[r2SCAN] rhombohedral Zr3Ni4 (R-3): electron occupation of the 4d subshell per zirconium atom = 3.2, zirconium 4d band centre (filled states only, Fermi level at zero) = -2.53 eV, electron occupation of the 3d subshell per nickel atom = 8.8, nickel 3d band centre (filled states only, Fermi level at zero) = -2.23 eV
[r2SCAN+rVV10] tetragonal CuAlBr4 (P-42c): electron occupation of the 3d subshell per copper atom = 9.9, centre of gravity of the occupied Cu 3d states with respect to the top of the valence band = -0.56 eV, electron occupation of the 3p subshell per aluminum atom = 1.6, electron occupation of the 4p subshell per bromine atom = 5.4, centre of gravity of the occupied Br 4p states with respect to the top of the valence band = -3.48 eV
[r2SCAN] CoRu3Ga4 (P4/mmm): electron occupation of the 4p subshell per gallium atom = 2.1, gallium 4p band centre (filled states only, Fermi level at zero) = -4.13 eV
[r2SCAN] tetragonal Sc4Pd3Ag (P4/mmm): electron occupation of the 3d subshell per scandium atom = 1.8, scandium 3d band centre (filled states only, Fermi level at zero) = -2.26 eV, electron occupation of the 4d subshell per palladium atom = 9.3, palladium 4d band centre (filled states only, Fermi level at zero) = -3.74 eV, electron occupation of the 4d subshell per silver atom = 9.7, silver 4d band centre (filled states only, Fermi level at zero) = -5.36 eV
[r2SCAN+U] orthorhombic RaUO3 (Imma): electron occupation of the 6d subshell per uranium atom = 1.5, centre of gravity of the occupied U 6d states with respect to the top of the valence band = -4.93 eV, electron occupation of the 5f subshell per uranium atom = 2.8, centre of gravity of the occupied U 5f states with respect to the top of the valence band = -1.32 eV, electron occupation of the 2p subshell per oxygen atom = 4.9, centre of gravity of the occupied O 2p states with respect to the top of the valence band = -4.14 eV
[r2SCAN] Dy4RhIn (F-43m): electron occupation of the 5d subshell per dysprosium atom = 2.0, dysprosium 5d band centre (filled states only, Fermi level at zero) = -1.66 eV, electron occupation of the 4d subshell per rhodium atom = 8.4, rhodium 4d band centre (filled states only, Fermi level at zero) = -2.75 eV, electron occupation of the 5s subshell per indium atom = 1.1, indium 5s band centre (filled states only, Fermi level at zero) = -5.81 eV
[r2SCAN] hexagonal CaRh2Zn3 (P6/mmm): electron occupation of the 4d subshell per rhodium atom = 8.9, rhodium 4d band centre (filled states only, Fermi level at zero) = -2.03 eV, electron occupation of the 3d subshell per zinc atom = 10, zinc 3d band centre (filled states only, Fermi level at zero) = -7.14 eV
[r2SCAN] monoclinic Nd2Ti4O11 (C2/c): electron occupation of the 5d subshell per neodymium atom = 1.1, centre of gravity of the occupied Nd 5d states with respect to the top of the valence band = -2.49 eV, electron occupation of the 3d subshell per titanium atom = 2.0, centre of gravity of the occupied Ti 3d states with respect to the top of the valence band = -2.71 eV, electron occupation of the 2p subshell per oxygen atom = 4.9, centre of gravity of the occupied O 2p states with respect to the top of the valence band = -1.88 eV
[r2SCAN+U] tetragonal ZnNiTiO4 (P4122): electron occupation of the 2p subshell per oxygen atom = 5.1, centre of gravity of the occupied O 2p states with respect to the top of the valence band = -3.02 eV
[r2SCAN] tetragonal Mg4InBi (P4/mmm): electron occupation of the 6p subshell per bismuth atom = 4.9, bismuth 6p band centre (filled states only, Fermi level at zero) = -3.08 eV
[r2SCAN+rVV10] tetragonal GdYO2Br2 (P4mm): electron occupation of the 2p subshell per oxygen atom = 4.8, centre of gravity of the occupied O 2p states with respect to the top of the valence band = -1.99 eV, electron occupation of the 4p subshell per bromine atom = 5.4, centre of gravity of the occupied Br 4p states with respect to the top of the valence band = -1.47 eV
[r2SCAN] tetragonal Ca2LaAlO (P4/mmm): electron occupation of the 2p subshell per oxygen atom = 5.1, oxygen 2p band centre (filled states only, Fermi level at zero) = -5.43 eV
[r2SCAN] monoclinic Lu4C7 (P21/c): electron occupation of the 5d subshell per lutetium atom = 1.8, lutetium 5d band centre (filled states only, Fermi level at zero) = -3.78 eV, electron occupation of the 4f subshell per lutetium atom = 14, lutetium 4f band centre (filled states only, Fermi level at zero) = -4.22 eV, electron occupation of the 2p subshell per carbon atom = 3.2, carbon 2p band centre (filled states only, Fermi level at zero) = -4.33 eV
[r2SCAN+rVV10] triclinic C24H22O4 (P-1): electron occupation of the 2p subshell per carbon atom = 2.8, centre of gravity of the occupied C 2p states with respect to the top of the valence band = -4.70 eV, electron occupation of the 1s subshell per hydrogen atom = 0.7, centre of gravity of the occupied H 1s states with respect to the top of the valence band = -5.34 eV, electron occupation of the 2p subshell per oxygen atom = 4.5, centre of gravity of the occupied O 2p states with respect to the top of the valence band = -3.72 eV
[r2SCAN] monoclinic Ca2Ir2Al3 (C2/m): electron occupation of the 5d subshell per iridium atom = 8.4, iridium 5d band centre (filled states only, Fermi level at zero) = -2.74 eV, electron occupation of the 3p subshell per aluminum atom = 2.4, aluminum 3p band centre (filled states only, Fermi level at zero) = -3.20 eV
[r2SCAN+rVV10] C2H10Cl2N2O (P21/c): electron occupation of the 2p subshell per carbon atom = 2.8, centre of gravity of the occupied C 2p states with respect to the top of the valence band = -5.06 eV, electron occupation of the 1s subshell per hydrogen atom = 0.5, centre of gravity of the occupied H 1s states with respect to the top of the valence band = -6.07 eV, electron occupation of the 2p subshell per oxygen atom = 4.8, centre of gravity of the occupied O 2p states with respect to the top of the valence band = -3.66 eV
[r2SCAN+rVV10] Y3Zr3RuBi2 (P-62m): electron occupation of the 6s subshell per bismuth atom = 1.6, bismuth 6s band centre (filled states only, Fermi level at zero) = -11.51 eV, electron occupation of the 6p subshell per bismuth atom = 3.8, bismuth 6p band centre (filled states only, Fermi level at zero) = -3.15 eV
[r2SCAN+U+rVV10] monoclinic Fr2Mn3Cl8 (C2/m): electron occupation of the 3d subshell per manganese atom = 5.2, centre of gravity of the occupied Mn 3d states with respect to the top of the valence band = -2.84 eV, electron occupation of the 3p subshell per chlorine atom = 5.7, centre of gravity of the occupied Cl 3p states with respect to the top of the valence band = -2.37 eV
[r2SCAN] orthorhombic GeOsS (Pmn21): electron occupation of the 3p subshell per sulfur atom = 4.3, centre of gravity of the occupied S 3p states with respect to the top of the valence band = -4.81 eV
[r2SCAN+U] orthorhombic RbEuMnO3 (Cmcm): electron occupation of the 3d subshell per manganese atom = 5.2, centre of gravity of the occupied Mn 3d states with respect to the top of the valence band = -3.27 eV, electron occupation of the 2p subshell per oxygen atom = 5.0, centre of gravity of the occupied O 2p states with respect to the top of the valence band = -3.12 eV
[r2SCAN+rVV10] triclinic CuC4NH3I (P-1): electron occupation of the 1s subshell per hydrogen atom = 0.6, centre of gravity of the occupied H 1s states with respect to the top of the valence band = -7.16 eV, electron occupation of the 5p subshell per iodine atom = 5.5, centre of gravity of the occupied I 5p states with respect to the top of the valence band = -2.88 eV
[r2SCAN+rVV10] SrLa2GeN (P4/mmm): electron occupation of the 4p subshell per germanium atom = 3.4, germanium 4p band centre (filled states only, Fermi level at zero) = -1.86 eV, electron occupation of the 2p subshell per nitrogen atom = 4.1, nitrogen 2p band centre (filled states only, Fermi level at zero) = -3.19 eV
[r2SCAN] hexagonal HfTiSn (P-62m): electron occupation of the 5d subshell per hafnium atom = 3.2, hafnium 5d band centre (filled states only, Fermi level at zero) = -1.65 eV, electron occupation of the 3d subshell per titanium atom = 2.9, titanium 3d band centre (filled states only, Fermi level at zero) = -1.23 eV, electron occupation of the 5s subshell per tin atom = 1.3, tin 5s band centre (filled states only, Fermi level at zero) = -8.19 eV
[r2SCAN] HfZrNiP (P21/m): electron occupation of the 3p subshell per phosphorus atom = 3.8, phosphorus 3p band centre (filled states only, Fermi level at zero) = -4.40 eV
[r2SCAN] orthorhombic Au3GeBi2 (Imm2): electron occupation of the 6s subshell per bismuth atom = 2.0, bismuth 6s band centre (filled states only, Fermi level at zero) = -11.03 eV, electron occupation of the 6p subshell per bismuth atom = 3.1, bismuth 6p band centre (filled states only, Fermi level at zero) = -3.45 eV
[r2SCAN+rVV10] Cs2Pu2HfSe6 (C2/m): electron occupation of the 4p subshell per selenium atom = 4.7, centre of gravity of the occupied Se 4p states with respect to the top of the valence band = -2.74 eV
[r2SCAN+rVV10] orthorhombic K2Ag2Te3 (Cmcm): electron occupation of the 3p subshell per potassium atom = 6.0, potassium 3p band centre (filled states only, Fermi level at zero) = -14.66 eV, electron occupation of the 4d subshell per silver atom = 9.9, silver 4d band centre (filled states only, Fermi level at zero) = -4.36 eV, electron occupation of the 5s subshell per tellurium atom = 1.8, tellurium 5s band centre (filled states only, Fermi level at zero) = -11.22 eV
[r2SCAN] orthorhombic LaRhO3 (Imma): electron occupation of the 2p subshell per oxygen atom = 4.8, centre of gravity of the occupied O 2p states with respect to the top of the valence band = -4.11 eV
[r2SCAN+rVV10] triclinic C14H15N3O5S2 (P1): electron occupation of the 2p subshell per carbon atom = 2.8, centre of gravity of the occupied C 2p states with respect to the top of the valence band = -4.52 eV, electron occupation of the 1s subshell per hydrogen atom = 0.6, centre of gravity of the occupied H 1s states with respect to the top of the valence band = -5.97 eV, electron occupation of the 2p subshell per oxygen atom = 4.7, centre of gravity of the occupied O 2p states with respect to the top of the valence band = -3.26 eV
[r2SCAN] tetragonal FeNi12Si3 (P4/mmm): electron occupation of the 3d subshell per iron atom = 6.5, iron 3d band centre (filled states only, Fermi level at zero) = -3.82 eV, electron occupation of the 3d subshell per nickel atom = 8.8, nickel 3d band centre (filled states only, Fermi level at zero) = -2.29 eV, electron occupation of the 3p subshell per silicon atom = 3.0, silicon 3p band centre (filled states only, Fermi level at zero) = -5.14 eV
[r2SCAN] monoclinic KBaSiO3(OH) (P21): electron occupation of the 3p subshell per silicon atom = 0.9, centre of gravity of the occupied Si 3p states with respect to the top of the valence band = -3.30 eV, electron occupation of the 2p subshell per oxygen atom = 5.2, centre of gravity of the occupied O 2p states with respect to the top of the valence band = -2.00 eV
[r2SCAN] cubic CuZnSb (F-43m): electron occupation of the 5p subshell per antimony atom = 4.1, antimony 5p band centre (filled states only, Fermi level at zero) = -3.65 eV